First-principles data

1. SiH* on Ir(100), supercell area of 1.19 nm²: r2SCAN+rVV10//rev-vdW-DF2 average formation energy per adsorbed species at 10.9 per square nanometre, relative to SiH4 and H2 in the gas phase -2.68 eV, average formation energy per adsorbed species at 11.8 per square nanometre, relative to SiH4 and H2 in the gas phase -2.54 eV, average formation energy per adsorbed species at 13.4 per square nanometre, relative to SiH4 and H2 in the gas phase -2.24 eV
2. zinc-blende GaAs (F-43m), Si on As's site next to Sn on Ga's site, charge 0, atom: As with 3 Ga at 2.45 to 2.47 Å and 1 Sn at 2.61 Å, 2.6 Å from the defect: HSE06 ΔSCF on r2SCAN geometries (remark: such values missed their lab check; one k-point can split like atoms by about 0.3 eV) As 3d BE shift vs. pristine crystal 0.17 eV
3. the gas-phase dissociative ionization e⁻ + IrF(CO)3 → Ir(CO)3 + F⁺ + 2 e⁻: CCSD(T)//ωB97X-D3(BJ) (remark: not checked against measurements) 0 K thermochemical limit for the reaction 22.05 eV
4. nitrogen incorporated in place of oxygen in an amorphous Ga-Zn-O network (Ga-to-Zn ratio of 1 to 1), O site, d(Ga–O) = 1.86, 1.87 Å and d(Zn–O) = 1.93 Å in the defect-free cell: DD-PBE0 (remark: a learned potential made the glass; not checked against measurements, and a related check on crystals missed; a single hole may be bound too weakly; one site in one model) donor ionization energy (0/+) 2.67 eV, (-/0) level's depth below the conduction band minimum 1.77 eV, (0/+) level relative to the valence band maximum 1.75 eV, acceptor ionization energy (-/0) 2.65 eV
5. Si(111):H (1 H per top Si), etch step (*Si)3Si(CH3) + HF(g) → (*Si)2SiF(CH3) + *SiH (HF breaking the Si-Si back bond), cell area 1.15 nm²: rev-vdW-DF2//r2SCAN+rVV10 (remark: r2SCAN+rVV10 missed its lab check on barriers; a lower path may exist) reaction barrier measured from the adsorbed initial state 1.88 eV, E(TS) − E(separated reactants) 1.72 eV, energy barrier for the reverse reaction 1.83 eV
6. adsorbed CH3C(CH2)CH3 on the Al/Cu-terminated (001) facet of the η2 phase of CuAl (lattice parameters a > c > b): optB88-vdW//rev-vdW-DF2 (remark: the same calculation in rev-vdW-DF2 missed its lab check on binding energies) Gibbs adsorption energy within the harmonic approximation at 200 °C and 10 Pa 0.06 eV, Gibbs adsorption energy within the harmonic approximation at 300 °C and 10 Pa 0.33 eV, Gibbs adsorption energy within the harmonic approximation at 400 °C and 10 Pa 0.60 eV
7. α-cristobalite SiO2(101) with 4.9 single silanols per nm², loss peak (mostly the O-H stretch of OH bonded to In) in the infrared difference spectrum (after less before, reacting groups only, field normal to the surface, 20 cm-1 line width) of the step In-O-H* + HfCl4 → In-O-HfCl3* + HCl (earlier: InMe3 binds at O-H and loses Me as CH4, then H2O replaces the grafted group's Me with OH, releasing CH4 (twice)), 1.6 nm² cell: r2SCAN+rVV10 (remark: such values missed their lab check in r2SCAN+rVV10; the product may have lower forms) harmonic frequency ω 3802 cm^-1
8. amorphous In-Zn oxide (In:Zn = 5:1), O atom (bonded to 4 In at 2.10 to 2.29 Å), defect-free, quenched sample 4: r2SCAN with semicore states (remark: such values missed their lab check; a learned potential made the glass) ¹⁷O C_Q 3.33 MHz